Calculated properties

- amorphous InGaZnO4 of low density (5.24 g/cm³), O atom (of a hydroxyl; neighbours In at 2.12 Å (which has 4 O), In at 2.41 Å (6 O), In at 2.58 Å (5 O); H at 1.006 Å; 1.01 Å from the defect) at an O vacancy holding two H (charge +2; as one H on metal and a hydroxyl; the missing O was bonded to 2 Ga and 1 Zn; nearest metals Ga at 1.9 Å, Ga at 1.9 Å, Zn at 2.6 Å, In at 3.6 Å and Ga at 3.8 Å): r²SCAN (remark: not checked against measurements; a learned potential made the glass; without the cell's charged background, about 0.2 eV higher per unit of positive charge; with the core hole its sign may differ) initial-state O 1s binding-energy shift (relative to its element's mean in the defect-free film) 0.64 eV, initial-state O 1s binding-energy shift (relative to the same atom without the defect) 0.76 eV